{"formula": "Al6Co3Cu2Ni", "sg": "Pm", "xc": "r²SCAN", "energy relative to the composition-weighted average of Co5NiAl6 and Cu5NiAl6 in their P2/m forms [meV per atom]": -3.861}